DFT results

crystal	space group	case	theory	remark	result
rhombohedral InBiSe2	R3m	neutral Bi self-interstitial, 28-atom supercell	DFT (r2SCAN)	-	calculated gap between filled and empty levels 0.000 eV
Ni2AgSn4	R-3m	(0001) surface, 8.8 Å film	HSE12s	doubtful: it includes the strain energy of another functional's geometry	surface energy 0.94 J/m2
trigonal LiLuTe2	P-3m1	neutral vacancy on the Te sublattice, 36-atom supercell	hybrid DFT (HSE06)	doubtful: the moment doesn't fit the electron count, so bands are partly filled on this k-mesh	calculated widest gap near the Fermi level 0.835 eV; calculated gap between filled and empty levels 0.000 eV; net spin moment of the cell 0.787 μB; largest spin moment on one atom 0.059 μB
rhombohedral HfTaNb2C4	R3m	P on the C site (next to 3 Hf and 3 Nb), site fraction 1/16	DFT (r2SCAN)	-	lattice constant a 3.220 Å; lattice constant c 31.56 Å; mean distance from the doped site to its 6 nearest neighbours 2.438 Å; change in volume per atom 2.765 %
MgNi2Al	Fm-3m	(110) surface, 6.2 Å film	DFT (LDA)	doubtful: it includes the strain energy of another functional's geometry	surface energy 1.90 J/m2
Nb2Ir2In	P4/mbm	(100) surface, 3.8 Å film	BEEF-vdW	-	surface energy 1.90 J/m2
rhombohedral In6GaN7	R-3	neutral vacancy on the In sublattice, 28-atom supercell	DFT (LDA)	-	calculated widest gap near the Fermi level 0.406 eV; calculated gap between filled and empty levels 0.000 eV
cubic RhCu7	Fm-3m	neutral Rh antisite on the Cu site (next to 12 Cu), Rh-rich environment, 32 atoms per supercell	hybrid DFT (HSE06)	doubtful: it includes the strain energy of another functional's geometry	formation energy 0.52 eV
trigonal Pd6Ge2Sb	P31m	-	DFT (PBEsol)	-	density of states within about 0.4 eV of the Fermi level 0.236 states/eV per atom
tetragonal molybdenum monophosphide	I41md	(110)-oriented surface, 7.9 Å thin film	DFT (LDA)	doubtful: it includes the strain energy of another functional's geometry	surface energy 2.35 J/m2
hexagonal Ag2In	P-6m2	Zn on the In site (site 1 of 3), site fraction 1/16	DFT (r2SCAN)	-	lattice constant a 3.086 Å; lattice constant c 27.93 Å; mean distance from the doped site to its 12 nearest neighbours 2.970 Å; change in volume per atom -1.040 %
BaCaTe4	P4/nbm	(100) surface, 13.8 Å film	DFT (r2SCAN)	-	electron affinity 3.60 eV
orthorhombic Ca2Pt3CuAl4	C222	Ga on the Al site (site 1 of 3), site fraction 1/12	SOGGA11	doubtful: it includes the strain energy of another functional's geometry	substitution energy 0.55 eV
tetragonal Cr3Al4	I4/mmm	-	DFT (PBEsol)	-	lattice constant a 2.992 Å; lattice constant c 20.68 Å; density 4.734 g/cm³; mean distance to the nearest neighbour 2.520 Å; shortest distance between two atoms 2.431 Å
monoclinic Ge2Mg2S3Te	Cm	-	M11-L	-	median energy of the optical transitions 4.405 eV
HfTaSSe3	P3m1	F substituting for S, 1 in 4	r2SCAN+D3(BJ)	-	substitution energy -1.45 eV
rhombohedral Ca3LaNi8	R3m	neutral vacancy on the Ca sublattice (next to 4 Ca and 12 Ni), 36-atom supercell	DFT (r2SCAN)	-	mean outward shift of the defect site's first shell of neighbours -0.050 Å; largest shift of a host atom 0.611 Å
tetragonal Ag3CuIn4Te8	P-4	Bi on the Te site (next to 1 Ag, 1 Cu and 2 In), site fraction 1/16	hybrid DFT (HSE06)	-	calculated widest gap near the Fermi level 0.544 eV; calculated gap between filled and empty levels 0.000 eV
chalcopyrite GaAlAs2	I-42d	neutral Ga-on-As antisite, 40-atom cell	DFT (r2SCAN)	-	mean outward shift of the defect site's first shell of neighbours 0.045 Å; largest shift of a host atom 0.099 Å
tetragonal PdPtGe	I-4m2	(100)-oriented surface, 6.0 Å thin film	DFT (r2SCAN)	-	mean distance to the nearest neighbour 2.466 Å; distance between the film's outermost nuclei 4.072 Å; shortest distance between two atoms 2.431 Å
SbTeBr	P3m1	sheet, 3 layers	rVV10	doubtful	work function 6.49 eV
monoclinic In4SSe2Te3	Cm	Sb on the Te site (site 1 of 3), site fraction 1/9	rVV10	-	density of states within about 0.4 eV of the Fermi level 0.334 states/eV per atom
orthorhombic PtBr2I2	Cmmm	Se on the I site, site fraction 1/10	HSE06+D3	-	calculated widest gap near the Fermi level 1.175 eV; calculated gap between filled and empty levels 1.175 eV; net spin moment of the cell 1 μB; largest spin moment on one atom 0.569 μB
monoclinic CuMnSeTe	Cm	neutral Cu antisite on the Mn site, 32-atom supercell	hybrid DFT (HSE06)	-	density of states within about 0.4 eV of the Fermi level 0.399 states/eV per atom; spin polarisation near the Fermi level 6.64 %; net spin moment of the cell 4.065 μB; largest spin moment on one atom 4.354 μB